{"compound": "low-density amorphous InGaZnO4 (4.75 g/cm³)", "system": "Ga atom (bonded to 4 O; 3.51 Å from the defect) at an O vacancy (charge 0; the missing O was bonded to 2 In and 1 Zn; nearest metals Zn at 1.6 Å, In at 1.9 Å, In at 2.5 Å, Ga at 3.0 Å and Ga at 3.5 Å)", "method": "r2SCAN meta-GGA", "remark": "such values missed their lab check; a learned potential made the glass", "C_Q (e²qQ/h) of ⁷¹Ga [MHz]": -22.1, "quadrupole asymmetry parameter η": 0.15}
{"compound": "non-crystalline In–Ga–Zn oxide with [In]:[Ga]:[Zn] = 1:1:2", "system": "Ga atom (bonded to 4 O; to 5 O without the defect; 2.08 Å from the defect) at an O vacancy (charge +2; the missing O was bonded to 2 Ga and 1 Zn; nearest metals Ga at 2.1 Å, Zn at 2.4 Å, Zn at 3.1 Å, Ga at 3.2 Å and Zn at 3.5 Å)", "method": "LAK on r2SCAN geometries", "remark": "such values missed their lab check; a learned potential made the glass", "C_Q (e²qQ/h) of ⁷¹Ga [MHz]": 27.1}
{"compound": "non-crystalline In–Ga–Zn oxide with [In]:[Ga]:[Zn] = 1:3:2", "system": "Ga atom (bonded to 4 O; 3.77 Å from the defect) at interstitial H (charge -1; as H on metal; nearest metals In at 1.8 Å, Zn at 2.0 Å, In at 2.8 Å, Ga at 2.9 Å and Zn at 3.2 Å)", "method": "HSE06 on r2SCAN geometries", "remark": "such values missed their lab check; a learned potential made the glass; usually not the lowest form at this charge", "C_Q (e²qQ/h) of ⁷¹Ga [MHz]": 21.1}
{"compound": "a-Ga-Zn-O (cation ratio Ga:Zn = 2:1)", "system": "Ga atom (bonded to 4 O; 2.17 Å from the defect) at an O vacancy (charge +2; the missing O was bonded to 3 Ga; nearest metals Ga at 2.2 Å, Ga at 2.2 Å, Ga at 2.8 Å, Ga at 3.3 Å and Zn at 3.4 Å)", "method": "r2SCAN meta-GGA", "remark": "such values missed their lab check; a learned potential made the glass; includes a lasting rearrangement of the glass", "C_Q (e²qQ/h) of ⁷¹Ga [MHz]": -19.9, "quadrupole asymmetry parameter η": 0.86}